a cubic LiCl (100)/tetragonal CdZnTe2 (100) [zincblende (110)] junction was studied in r²SCAN+rVV10 with HSE06 band edges, where its valence offset (film less substrate) equals -2.51 eV and its conduction offset (film less substrate) equals 3.86 eV.
Within r²SCAN+rVV10, tetragonal CdGeAs2 (100)/hexagonal AlN (0001)B, fit 2 is found to have a work of separation of 1.64 J/m², a shortest distance across of 1.92 Å and an interface dipole of 1.06 eV.